Computed values

- Mo (space group Im-3m), Ge on Mo's site at the coherent twin boundary on (112): r2SCAN Bader charge of Ge at the site nearest the fault plane -0.58 e, nearest-neighbour distance of Ge at the site closest to the fault plane 2.746 Å, Bader charge of Ge far from the fault -0.57 e, d_NN(Ge) far from the fault 2.749 Å, relaxation volume Ω_rel in the bulk-like region distant from the fault -1.4 Å^3
- ZrO2:(Al,Ta) in the polar Pca2₁ phase, on 12.5% and 12.5% of cation sites respectively, zero external stress, random alloy modelled by one Zr24Al4Ta4O64 SQS: r2SCAN tr(ε^S)/3 (static, relative) 29.5, ε_a at fixed strain (static, long axis) 20.0, static dielectric constant along b at fixed strain 33.6, static dielectric constant parallel to the polarization axis c at constant strain 35.1
- surface decomposition of AlH(CH3)I* to Al(CH3)I* + H* on the Al termination of Al3Ta(110): harmonic transition-state theory on optB88-vdW//rev-vdW-DF2 (remark: the same calculation in rev-vdW-DF2 missed its lab check on barriers) 200 °C forward rate constant, log10(k/s⁻¹) 6.7, 300 °C forward rate constant, log10(k/s⁻¹) 8.0, 400 °C forward rate constant, log10(k/s⁻¹) 8.9, log10 of the reactive sticking coefficient at 300 °C 0.0
- c-indium oxide, In-site vacancy (VIn), charge +2, spin 3/2, on the In site with 6 O at a mean 2.19 Å, about C2 symmetry, nucleus: In with 6 O at 2.13 to 2.23 Å, 2.18 Å from the atom with the most spin, mean of 2 alike: PBEsol on HSE06 geometries (remark: a lower, rearranged state exists; the state is in doubt; the ground state is unsure; not a gapped ground state in this method) ¹¹⁵In nuclear quadrupole coupling constant 150 MHz, spin-up minus spin-down electron count in the atom's Voronoi cell -0.006 electrons
- gaseous ReF2, name: rhenium difluoride: binary-encounter-Bethe (BEB) theory on Hartree-Fock orbitals with an ωB97M-V threshold (remark: not checked against measurements; Hartree-Fock's electronic state may differ from DFT's) ionization rate constant K_iz for Maxwellian electrons at T_e = 2 eV 1e-16 m³/s, ionization rate constant K_iz for Maxwellian electrons at T_e = 3 eV 9.1e-16 m³/s, ionization rate constant K_iz for Maxwellian electrons at T_e = 5 eV 6.6e-15 m³/s, ionization rate constant K_iz for Maxwellian electrons at T_e = 10 eV 3.8e-14 m³/s
- Cu2O(100) model of the Cu native oxide, with 5.6 bridging OH sites per nm², reaction [C4H12NSi]* + Ru(tmm)(CO)3 → [C4H12NSi]Ru(tmm)(CO)2* + CO (Ru(tmm)(CO)3 = tricarbonyl(trimethylenemethane)ruthenium) at a full inhibitor layer of bis(dimethylamino)dimethylsilane (bound by SiMe2(NMe2)2 + H* → SiC4H12N* + C2H7N; 1.4 per nm²), 1.43 nm² periodic slab model: rev-vdW-DF2//r²SCAN+rVV10 (remark: not checked against measurements) final-state energy with products adsorbed, relative to reactants at infinite separation 0.69 eV, net reaction energy with reactants and products at infinite separation 0.92 eV
- few-layer MoS2 (N = 3, stacking order AbA BcB AbA), site order: bottom to top, uppercase = anion: r²SCAN+rVV10 lattice const. (fixed to the 1L value) 3.171 Å, out-of-plane potential difference (top minus bottom, in vacuum) 0.0 mV, OOP 2D polarization (positive when pointing up) 0.000 pC/m
- monoclinic HfO2 (space group P21/c), C on O's site next to F on O's site, charge 0, spin 1/2, on the O site with 4 Hf at a mean 2.20 Å and the O site with 3 Hf at a mean 2.08 Å, about C1 symmetry, nucleus: O with 3 Hf at 2.04 to 2.16 Å, 2.99 Å from the atom with the most spin: PBEsol on HSE06 geometries (remark: this charge is never the stable one) ¹⁷O isotropic hyperfine coupling constant -3.81 MHz, ¹⁷O dipolar hyperfine coupling T (A∥ = a_iso + 2T) -3.82 MHz, C_Q(¹⁷O) -0.57 MHz, spin-up minus spin-down electron count in the atom's Voronoi cell 0.027 electrons
- gas-phase ion-pair formation e⁻ + EtCOMe → CH3C(O)CH2⁺ (rearranged) + CH3⁻ + e⁻, parent molecule: 2-butanone: PBE0-D3(BJ)//ωB97X-D3(BJ) (remark: not checked against measurements) E_th (thermochemical, 0 K) 10.43 eV
- amorphous indium gallium zinc oxide with an atomic ratio of In:Ga:Zn = 1:4:1, O atom (of those within 4 Å) whose 1s level changes most at an O vacancy (charge +2): HSE06 ΔSCF on r²SCAN geometries (remark: not checked against measurements; a learned potential made the glass; without the cell's charged background, about 0.2 eV higher per unit of positive charge; some sites include a lasting rearrangement of the glass) O 1s XPS binding-energy shift from the element's mean in the defect-free film (8-site average) 0.31 eV, ΔBE(O 1s) relative to the O mean in the defect-free film (min of 8 sites) -0.68 eV, O 1s binding energy minus its mean over O atoms in the defect-free film, highest of 8 sites 1.28 eV
- the gas-phase dissociative ionization e⁻ + WO(OMe) → W(OMe)⁺ + O + 2 e⁻: B2GP-PLYP-D3(BJ)//ωB97X-D3(BJ) (remark: not checked against measurements) E_th (thermochemical, 0 K) 14.84 eV
- diffusion of the Ni self-interstitial along the coincidence interface of Si-terminated NiSi2(111) with Ti-terminated TiN(111), periodic interface cell with 7:12 surface cells, 10.9° between the lattices, TiN strain -2.8% × -2.8%: PBEsol (remark: the same calculation in r2SCAN missed its lab check; an idealized interface; a path might leave an antisite behind) activation energy for migration along [-101] 1.59 eV, activation energy for migration along [1-21] 1.59 eV, excess migration barrier over bulk for the easiest direction -0.01 eV, migration barrier in the easiest direction minus the bulk's, plus the segregation energy -1.72 eV
- a shorted capacitor of wurtzite AlN (0001) between Pd(110) electrodes, 8 cation planes thick, fcc Pd strained to fit the film, abrupt single-domain model: TASK on r²SCAN+rVV10 geometries (remark: the same calculation in r2SCAN+rVV10 missed its lab check; includes any change in the interface's bonding) Δφ_Bn on switching P from pointing toward the electrode to pointing away from it 0.98 eV
- the reaction CH2C(CH2)NC(CH2)N* → CH2C(CH2)N* + CH2CN* on Ni-terminated δ-Ni2Si(100) (axes b < a < c): harmonic transition-state theory on r²SCAN+rVV10//rev-vdW-DF2 (remark: the same calculation in rev-vdW-DF2 missed its lab check on barriers) 200 °C forward rate constant, log10(k/s⁻¹) 3.4, 300 °C forward rate constant, log10(k/s⁻¹) 5.3, 400 °C forward rate constant, log10(k/s⁻¹) 6.6, log10 of the backward rate constant in site⁻¹ s⁻¹ at 300 °C and unit coverages -1.8
- dissociation of adsorbed AlClI into adsorbed AlI and Cl on the Al/Rh-terminated RhAl(110) surface: RPBE//rev-vdW-DF2 (remark: a pose with a barely broken bond is lower; a lower path, on which other bonds change too, may exist) E_a from the adsorbed reactant 0.58 eV
- β-gallium oxide, O-site vacancy next to Ga-site Mg (VO–MgGa), charge 0, spin 1/2, on the O site with 3 Ga at a mean 1.91 Å and the Ga site with 6 O at a mean 2.00 Å, about C1 symmetry, nucleus: Ga with 3 O at 1.84 to 1.87 Å, with the most spin: r²SCAN on HSE06 geometries (remark: this charge is never the stable one; the isotropic part lacks core polarization; in a test radical the isotropic part was over 25% off the all-electron value) gallium-69 contact hyperfine constant 2401 MHz, anisotropic part (A∥ − a_iso)/2 of the ⁶⁹Ga hyperfine interaction 77.3 MHz